Compound	Case	Method	Remark	Bader charge of Y (average) [e]	Bader charge of Hf (average) [e]	Bader charge of O (average) [e]
HfO2 in the tetragonal P42/nmc structure with Y replacing 12.5% of the cations, charge-balanced by vacancies on 3.12% of the O sites	epitaxially strained to the (111) plane of the polar phase at 0% biaxial strain, in its own lowest-energy orientation, single Hf28Y4O62 SQS	r2SCAN+rVV10	the tetragonal cell is distorted, and is tetragonal only on average	2.26	2.73	-1.38